First-principles data

At the LDA level, monoclinic InGaAl8As4Sb6 (space group Pm, monoclinic) shows an energy of mixing ΔE_mix (reference states: InAl4As2Sb3 and GaAl4As2Sb3, both in space group R3m) of 0.334 meV per atom.